BEEF-vdW on rescaled rev-vdW-DF2 geometries run on Nb in place of one Ir atom 3.5 Å below the Si-terminated IrSi(011) surface, axes b < a < c (remark: the same calculation in rev-vdW-DF2 missed its lab check on pure metals) finished: substitution energy (Nb taken from solid Nb, Ir returned to solid Ir) = 0.79 eV
PBEsol on r2SCAN geometries run on an extra Ag atom in borosilicate glass with four B to 15 Si, charge 0, mean over cells' lowest sites (remark: not checked against measurements; the glass is a bond-switching model) finished: solution energy (against bulk Ag) = 2.94 eV, solution energy (against a free Ag atom) = -0.15 eV
PBEsol on HSE06 geometries run on o-HfO2 in No. 29, C-for-O substitution adjacent to a Ti-for-Hf substitution (C_O–Ti_Hf), charge +1, spin 1/2, on the O site with 3 Hf at a mean 2.10 Å, about C1 symmetry, nucleus: C with 1 O at 1.41 Å, 1 Ti at 1.94 Å and 1 Hf at 2.28 Å, part of the defect and with the most spin (remark: this charge is never the stable one; the electron may be partly the host's own) finished: isotropic ¹³C hyperfine coupling a = 41.9 MHz, axial ¹³C hyperfine coupling b (A∥ = a + 2b) = 48.6 MHz, net spin on the atom (in its Voronoi cell) = 0.544 electrons
DFT-HSE06 run on V_N–Cl pair near the SiO2/GaN heterointerface on the polar faces, 1.3 Å deep in GaN, interface 1, Ga-face (0001) GaN/SiO2 (remark: one site in one model) finished: net spin moment (charge state +1) = 1 μB, length of the Cl atom's shortest bond, to Ga (charge state +1) = 2.394 Å, intrinsic atomic orbital (IAO) charge of the Cl atom (charge state +1) = 0.00 e, largest Hirshfeld spin of one atom, on Ga (charge state +1) = 0.56 μB
transition-state theory on RPBE//r2SCAN+rVV10 run on hydroxylated hexagonal La2O3(0001), with 10.0 OH per nm², reaction O-H* + O-AlMe(OiPr)* → (O)2Al(OiPr)* + CH4 (later ligand exchange; following O-H* + AlMe2(OiPr) → O-AlMe(OiPr)* + CH4; the grafted Al is bonded to one O and one OH of the surface), 1.20 nm² cell (remark: r2SCAN+rVV10 missed its lab check on barriers; may be largely strain) finished: log10 of the rate constant of crossing the barrier in s⁻¹ (100 °C) = 0.6, log10 of the rate constant of crossing the barrier in s⁻¹ (200 °C) = 3.2, log10 of the rate constant of crossing the barrier in s⁻¹ (300 °C) = 4.9, log10 of the rate constant of crossing the barrier in s⁻¹ (400 °C) = 6.1
DFT-PBEsol run on a-InGaZnO4 terminated by OH at an areal density of 6.9 nm⁻², band of the Ga-O stretch of O bonded to Al, Ga and In (mixed with the Al-O stretch of O bonded to Al, Ga and In; skeletal bend at In bonded to five O; one mode per cell) at the reacting site before the step O-H* + O-AlMe2* → (O)2AlMe* + CH4 (earlier: AlMe3 monomer binds at O-H and loses Me as CH4), 1.2 nm² per periodic cell (remark: such values missed their lab check in r2SCAN+rVV10; one small patch, and a learned potential made the glass) finished: harmonic wavenumber = 749 cm-1
LC-ωPBE-D3(BJ)/SMD//B3LYP-D4 run on the aqueous oxidation of the Si-H bond of SiH(OH)2-H by H2O2, 3 further explicit waters, etchant at 1 mol/L, an alternative to the lowest path found, multistep oxidation (remark: this method missed its lab check) finished: Gibbs energy barrier at 25 °C (largest rise from the reactants or any minimum reached first) = 151.0 kJ/mol
r2SCAN on HSE06 geometries run on w-AlN, Zn-for-Al substitution adjacent to an Al vacancy (Zn_Al–V_Al), charge 0, spin 1, about Cs symmetry, nucleus: N with 2 Al at 1.85 Å and 1 Zn at 1.98 Å, 3.51 Å from the atom with the most spin (remark: the ground state is unsure; may be spin-contaminated; in a test radical the isotropic part was over 25% off the all-electron value) finished: isotropic ¹⁴N hyperfine coupling a = -20.5 MHz, axial ¹⁴N hyperfine coupling b (A∥ = a + 2b) = -16.7 MHz
optB88-vdW//rev-vdW-DF2 run on an adlayer of NH on Al/Cu-terminated η2-CuAl(001) (axes b < c < a), 1.23 nm² cell (remark: not checked against measurements; the surface itself rearranges) finished: mean formation energy per adsorbate (8.1 per nm², against NH3(g) and H2(g)) = -0.86 eV, mean formation energy per adsorbate (9.7 per nm², against NH3(g) and H2(g)) = -0.83 eV
DFT-HSE06 run on alpha-Al2O3 in No. 167, N-for-O substitution adjacent to an Y-for-Al substitution (N_O–Y_Al), lowest-energy configuration for each charge state (remark: the supercell may bias an open shell's anisotropy; not checked against measurements) finished: change in formation energy at a hydrostatic volume change of -1.5% (charge 0) = 376 meV, change in formation energy at a hydrostatic volume change of +1.5% (charge 0) = -368 meV, change in formation energy at -2% biaxial strain in the (001) plane (charge 0) = 973 meV, change in formation energy at +2% biaxial strain in the (001) plane (charge 0) = -933 meV, change in formation energy at -1% strain under uniaxial stress along [100] in the most favourable orientation (charge 0) = 160 meV, change in formation energy at +1% strain under uniaxial stress along [100] in the most favourable orientation (charge 0) = -175 meV
harmonic transition-state theory on RPBE//rev-vdW-DF2 run on reaction MoH2Cp2* → MoH2(cyclo[CCHCHCHCH])(Cp)* + H* on Mo(321) precovered with 6.6 CO per nm², slab cell with a surface area of 1.67 nm² (remark: an adsorbate's ring lies on the surface, and has nearly left its metal; the barrier may be too low, as DFT didn't follow the whole path; DFT didn't follow the whole path; may be too fast, as any rise to the separated fragments isn't counted) finished: log10 of the forward rate constant in s⁻¹ (200 °C) = 0.9, log10 of the forward rate constant in s⁻¹ (300 °C) = 3.1, log10 of the forward rate constant in s⁻¹ (400 °C) = 4.6
DFT (LDA) run on bilayer of GaSe-type GaInS2 (S-In-Ga-S from the bottom) on PtSe2 in AbC AccA stacking, site letters run upward, cations lowercase and anions uppercase, layers constrained to equal in-plane lattice constants (remark: not checked against measurements) finished: valence band maximum relative to the vacuum above = -5.240 eV, conduction band minimum relative to the vacuum above = -4.198 eV
HSE06//r2SCAN+rVV10 run on Ge(100)-(2×1), with one H on each dimer atom, after replacing 3.1 H per nm² by Br, reaction H(surface) + 1/2 Br2(g) → Br(surface) + 1/2 H2(g), 1.28 nm² cell (remark: r2SCAN+rVV10 missed its lab check on metals) finished: mean reaction energy (from zero up to this coverage) = -1.21 eV
HISS run on interstitial nitrogen near the interface between amorphous SiO2 and the underlying amorphous InGaZnO4, 1.8 Å into the amorphous InGaZnO4 from interface 2, bonded to 1 Ga + 2 O at charge +3, bonded to 1 In + 1 O + 1 Si + 1 Zn at charge -1 (remark: one site in one model; one charge is only metastable; the glass itself may hold the carrier; includes a wider rearrangement of the stack; its depth differs with its charge; the same calculation in HSE06 missed its lab check) finished: transition level above valence band of amorphous InGaZnO4 (0/-1) = 3.91 eV
HSE06 on r2SCAN geometries run on amorphous indium gallium oxide with an atomic In:Ga ratio of 1:5, Ga atom (neighbours O at 1.87, 1.89 and 1.94 Å; nearest metal Ga at 3.00 Å; 1.69 Å from the defect) with the most spin in its sphere at an O vacancy with one H 2.1 Å away (charge 0; as H on metal; the missing O was bonded to 3 Ga; the metals nearest to the vacant site are Ga at 1.7 Å, Ga at 2.2 Å, Ga at 2.4 Å, Ga at 3.2 Å and Ga at 3.4 Å) (remark: not checked against measurements; a learned potential made the glass; this method's Ga and In couplings were 30 to 70% too small in two measured radicals; the isotropic part lacks core polarization; this form is never the stable one in HSE06) finished: isotropic ⁶⁹Ga hyperfine coupling = 3970 MHz, principal ⁶⁹Ga hyperfine value (smallest in size) = 3887 MHz, principal ⁶⁹Ga hyperfine value (middle in size) = 3888 MHz, principal ⁶⁹Ga hyperfine value (largest in size) = 4135 MHz
DFT-HSE06 run on O vacancy with 2 N in place of 2 O beside it near the interface of orthorhombic Hf0.5Zr0.5O2(100) on amorphous Al2O3, within non-crystalline Al2O3, 0.0 Å from interface no. 1 (remark: one site in one model; a metastable level; the defect moves or rebonds away from this site; includes a wider rearrangement of the stack; this method missed its lab check) finished: transition level above valence band of orthorhombic Hf0.5Zr0.5O2 (+1/0) = 2.74 eV